Calculations on Sn_Ga + H near the interface of amorphous HfO2 on amorphous InGa3Zn2O8 (1.4 Å into the a-InGa3Zn2O8 from interface 1) with HSE06 (remark: one site in one model) yield a net magnetic moment (spin only) in charge state 0 of 0.00 Bohr magnetons. Calculations on MoH* + H* → Mo* + H2* on Mo(111) with rev-vdW-DF2 (remark: this method missed its lab check; a lower minimum lies just before the saddle; only an estimate, as no saddle converged; the top lies below the separated reactants or products) yield a transition-state energy relative to the separately adsorbed reactants of 0.95 eV.